HCO(ads) → CH(ads) + O(ads) on the Ir(100) surface by harmonic transition-state theory on rev-vdW-DF2 (remark: this method missed its lab check on barriers) -> log10(k1/s⁻¹), forward step, T = 200 °C 6.6, log10(k1/s⁻¹), forward step, T = 300 °C 7.7, log10(k1/s⁻¹), forward step, T = 400 °C 8.5, log10(k_rev/s⁻¹) at 300 °C, per site at unit coverages 4.6
the reaction Rh(Me-amd)(CO)2* → Rh(CH3NC(CH3)NCH2)(CO)2* + H* on Rh(111) precovered with 23.5 B per nm², 1.57 nm² cell, Me-amd: N,N'-dimethylacetamidinate by harmonic transition-state theory on optB88-vdW//rev-vdW-DF2 (remark: the same calculation in rev-vdW-DF2 missed its lab check on clean surfaces' barriers; the surface itself rearranges; an adsorbed state may be short-lived; the layer has a lower arrangement that the search missed; the search may have missed a lower arrangement of the layer) -> log10(k1/s⁻¹), forward step, T = 200 °C 9.0, log10(k1/s⁻¹), forward step, T = 300 °C 9.6, log10(k1/s⁻¹), forward step, T = 400 °C 10.1
reaction RuCp2* → Ru(cyclo[CCHCHCHCH])(Cp)* + H* on Ru(10-15) precovered with 1.8 (Cp) per nm², 1.69 nm² cell by harmonic transition-state theory on RPBE//rev-vdW-DF2 (remark: an adsorbate's ring lies on the surface, and has nearly left its metal; may be too fast, as any rise to the separated fragments isn't counted; the reactant is unbound in this method, so this means little) -> log10(k1/s⁻¹), forward step, T = 200 °C 10.2, log10(k1/s⁻¹), forward step, T = 300 °C 10.8, log10(k1/s⁻¹), forward step, T = 400 °C 11.1
CH3OH* → CH2OH* + H* on Mo(321) precovered with 6.3 I/nm², 1.11 nm² cell by harmonic transition-state theory on rev-vdW-DF2 (remark: this method missed its lab check on clean surfaces' barriers; the layer rearranges into a higher form than its reference, and a lower one may exist) -> log10(k1/s⁻¹), forward step, T = 200 °C 2.6, log10(k1/s⁻¹), forward step, T = 300 °C 4.2, log10(k1/s⁻¹), forward step, T = 400 °C 5.4, log10(k_rev/s⁻¹) at 300 °C, per site at unit coverages 4.1, decadic logarithm of the reactive sticking coefficient at 300 °C in the absence of blocking by the layer -6.5